LDA on r2SCAN+rVV10 geometries gives an isolated slab with 6 metal-atom layers built from bulk P21/c Hf₀.₅Zr₀.₅O₂ in the (001) orientation (Hf and Zr in alternate planes, 2×1 cell, bare, doped with 1 La for Hf and 1 interstitial H per 53 Å² cell, dopants in the second cation layer at the face with the lower vacuum level before doping) (remark: the same calculation in r2SCAN+rVV10 missed its lab check; includes a move of the H to the surface) a segregation energy from the film's middle (negative if favorable) of -0.212 eV per La.
PBEsol on r2SCAN+rVV10 geometries predicts that an isolated slab with 6 metal-atom layers built from bulk P21/c ZrO₂ in the (-111) orientation (with 2 H2O taken up on each face, doped with 1 La for Zr and 1 interstitial H per 44 Å² cell, dopants in the outermost cation layer) (remark: the same calculation in r2SCAN+rVV10 missed its lab check) has a segregation energy from the film's middle (negative if favorable) of -1.430 eV per La.